First-principles data

[r2SCAN+rVV10, for the best-conducting or the mean polarisation] SrZr2N3 (space group P-3m1): energy of the first plasmon for the polarisation of highest conductivity or averaged over polarisations = 1.78 eV
[r2SCAN+rVV10, for the best-conducting or the mean polarisation] SrAc2Te7 (space group Cmmm): energy of the first plasmon for the polarisation of highest conductivity or averaged over polarisations = 2.38 eV
[r2SCAN, for the best-conducting or the mean polarisation] Li2PtSi (space group P4/nmm, #129) (remark: above a zero of ε1 at 2.50 eV that is too damped to count): energy of the first plasmon for the polarisation of highest conductivity or averaged over polarisations = 18.28 eV
[PBEsol, for the best-conducting or the mean polarisation] CaCuSbAs (space group P4/nmm), wavelength: 633, thickness: 10: energy of the first plasmon for the polarisation of highest conductivity or averaged over polarisations = 15.14 eV